First-principles data

PET-OMat-S (machine-learned potential) predicts that Mg2Hg6S5Se3 (No. 156) has a cell volume per atom of 27 Å³/atom.
r²SCAN predicts that Cd2Mg3S3Se2 (No. 44) has an effective mass of electrons of 0.22 m₀.
PBEsol gives Ba2CdN2 (No. 139) (under uniaxial strain of +1% in the [110] direction) a cell volume per atom of 23 Å³/atom.
LDA gives 1T-SnSe2 (No. 164) an effective mass of electrons of 0.34 m₀. In the lab, it shows an electron mass of 0.4 m_e (trigonal).
r²SCAN gives SrYAgSe3 (Cmcm) (+1% biaxial strain in the (100) plane) a longest Y bond length in the first coordination shell of 2.975 Å and a strain perpendicular to the (100) plane of -0.541 %.
optB86b-vdW predicts that MnW5 (No. 65) (spin-polarized, FM) (remark: doubtful: it includes the strain energy of another functional's geometry) has an enthalpy of formation of 0.1 eV per atom.
MACE-MPA-0+D3(BJ) (machine-learned potential) predicts that InPTe (No. 12) has a Voigt–Reuss–Hill shear modulus of 12.86 GPa, a Young's modulus E in the Hill approximation of 32.03 GPa and a Poisson's ratio (Voigt–Reuss–Hill average) of 0.245.
vdW-DF predicts that CrCu2 (Pnma) (remark: not the ground state; doubtful) has a D(E) averaged from about 0.4 eV below to about 0.4 eV above EF of 0.901 states/eV per atom.